Task: estimate the rev-vdW-DF2//r²SCAN+rVV10 result for the reaction O-H* + Hf(NMe2)4 → O-Hf(NMe2)3* + HNMe2 (Hf(NMe2)4 = tetrakis(dimethylamido)hafnium) at a full inhibitor layer of 1,2,4-triazole (bound by triazole + OH* → C2H2N3* + H2O; 4.2 per nm²), less one molecule per cell, on amorphous HfO2 surface bearing 6.7 OH groups per nm² (1.19 nm² cell) (remark: not checked against measurements; one patch of a glass that a learned potential made; the top may be a constrained point on the way into the layer).
Answer: transition-state energy relative to the separated reactants -0.24 eV, reaction barrier from the adsorbed state 0.79 eV and ΔE‡ shift of the TS level by the inhibitor (inhibited − uninhibited, best site on each) 1.43 eV

Task: estimate the r²SCAN+rVV10 result for the reaction O-H* + Hf(NEtMe)4 → O-Hf(NEtMe)3* + HNEtMe (Hf(NEtMe)4 = tetrakis(ethylmethylamido)hafnium) on disordered RuO2 layer on Ru(0001), with 3.8 OH per nm² (a model of ruthenium's native oxide) (1.57 nm² cell) (remark: this method missed its lab check on barriers; a lower path may exist; a structure isn't fully relaxed; one patch of a glass that a learned potential made).
Answer: transition-state energy relative to the separated reactants -2.74 eV

Q: What does HSE06-D3(BJ)//r²SCAN+rVV10 give for the reaction Ru(EtCp)2 → Ru(EtCp)* + EtCp* (Ru(EtCp)2 = bis(ethylcyclopentadienyl)ruthenium) at a full inhibitor layer of butanethiol (bound by BuSH + OH* → C4H9S* + H2O; 5.5 per nm²) on wurtzite-phase ZnO(0001) hydroxylated to a coverage of 5.6 bridge-bonded OH per nm² (1.44 nm² cell) (remark: not checked against measurements; from a constrained structure, not a true saddle; the polar slab has an unscreened field)?
A: The transition-state energy relative to the separated reactants is 9.73 eV, the reaction barrier from the adsorbed state is 10.22 eV and the ΔE‡ shift of the TS level by the inhibitor (inhibited − uninhibited, best site on each) is 9.20 eV.

Q: What does rev-vdW-DF2//r²SCAN+rVV10 give for the reaction [C4H9S]* + CoCp2 → C5H5* + [C4H9S]Co(C5H5) (CoCp2 = bis(cyclopentadienyl)cobalt) at a full inhibitor layer of butanethiol (bound by BuSH → C4H9S* + ½ H2; 5.7 per nm²) on bare Ru(0001) (1.57 nm² cell) (remark: not checked against measurements; from a constrained structure, not a true saddle)?
A: The transition-state energy relative to the separated reactants is 5.73 eV and the reaction barrier from the adsorbed state is 6.27 eV.